DFT results

Compound  Space group  Case  Method  Remark  Result
BiBrMnSe2(010)  Pnma  8.0-Å-thick slab  DFT (r2SCAN)  not the ground state  largest on-site spin moment 4.510 Bohr magnetons
Ge3Ir7NiSn  Cm  -  DFT (r2SCAN)  -  mean interatomic distance between germanium and its 9 nearest neighbouring atoms 2.638 Å; mean interatomic distance between tin and its 9 nearest neighbouring atoms 2.699 Å
Ga3GeLa3(010)  Imm2  6.6-Å-thick slab  DFT (r2SCAN)  -  workfunction 3.4 eV
BLiS2  I-42d  -  r2SCAN+D3(BJ)  doubtful: it includes the strain energy of another functional's geometry  E_form -1.0 eV per atom
BeZnS2  Cm  -  DFT (PBEsol)  -  B0 87 GPa
LaNi7Y  R3m  -  r2SCAN+rVV10  -  net magnetic moment μ 0.2 μB per atom
B2Ta3  P4/mbm  Se_B center, substituted fraction x = 1/12  PET-MAD-S 1.6 (machine-learned potential)  -  substitutional energy 1.9 eV
Ba2CaFeO6  Fm-3m  -  MACE-MPA-0 (machine-learned potential)  -  B0 94 GPa
Mo3Se5Te3W  P1  I_Te center (next to 2 Mo and 1 W), substituted fraction x = 1/6  HSE06+D3(BJ)  -  computed widest DOS gap near the Fermi level EF 0.548 eV; computed HOMO-LUMO gap 0.000 eV
AlCo2Fe2(10-11)  R-3m  9.9-Å-thick slab  DFT (PBEsol)  -  workfunction 4.2 eV
Y4CSeS  Imma  -  DFT (r2SCAN)  -  volumetric mass density 4.766 g/cm³; mean distance to the closest neighbouring atom 2.587 Å; unit cell dimension a 7.664 Å; lattice parameter b 11.05 Å; lattice constant c 7.880 Å; mean interatomic distance between sulfur and its 6 nearest neighbouring atoms 2.766 Å
ClCu6InO8  Fm-3m  neutral In_i center, 32-atom supercell, referenced to the pure elements  hybrid DFT (HSE06)  doubtful: it includes the strain energy of another functional's geometry  ΔEf -0.4 eV
F6Na2Sn  P42/mnm  neutral F_i center, 36-atom supercell, referenced to the pure elements  DFT (PBEsol)  -  ΔEf 0.8 eV
GaLi2Rh  F-43m  neutral V_Li center (next to 4 Ga and 4 Li), 32-atom simulation cell  DFT (r2SCAN)  -  average DOS within approximately ±0.4 eV of the Fermi level 0.317 states/eV per atom
Nb4CuGaC2  P-6m2  -  DFT (r2SCAN)  -  average DOS within approximately ±0.2 eV of the Fermi level 0.390 states/eV per atom
AlLa2Mg(110)  P4/mmm  10.7-Å-thick slab  DFT (r2SCAN)  doubtful: the cells may differ in a second way, such as a distortion that only some of them made, so their differences needn't come from the stated change  workfunction 3.0 eV
CoIrSi2Sr2  P-4m2  Pt_Ir center, substituted fraction x = 1/4  MS1  doubtful: it includes the strain energy of another functional's geometry  substitutional energy -0.3 eV
ordered Hf0.25Ti0.75Si  Pmc21  -  hybrid DFT (HSE06)  -  average DOS within approximately ±0.4 eV of the Fermi level 0.252 states/eV per atom
CsFeMo2O8  P-3  neutral Cu_i center, 36-atom supercell, referenced to the pure elements  optPBE-vdW  not the ground state; doubtful: it includes the strain energy of another functional's geometry  ΔEf 0.5 eV
Ni3AgSn3  Cm  (010) surface, 8.2 Å film  WC  doubtful: it includes the strain energy of another functional's geometry  surface energy per unit area 1.3 J/m²
SnZr2  I4/mcm  neutral V_Sn center, 24-atom simulation cell  hybrid DFT (HSE06)  -  average DOS within approximately ±0.4 eV of the Fermi level 0.474 states/eV per atom
CuTiW  -  slab cut parallel to the (100) plane, approximately 8 Å thick, indexed in the ordered unit cell, with Ag on the outermost Cu sites  DFT (PBEsol)  -  workfunction 4.1 eV
FeInO6Zn3  R3m  neutral Cu_i center, 33-atom simulation cell  DFT (PBEsol)  not the ground state  maximum host-atom displacement 0.969 Å
AlPt4Sr2Zn3  P-4m2  neutral V_Zn center (4-fold site), 40-atom supercell, referenced to the pure elements  PET-OMAD-S (machine-learned potential)  -  ΔEf 1.6 eV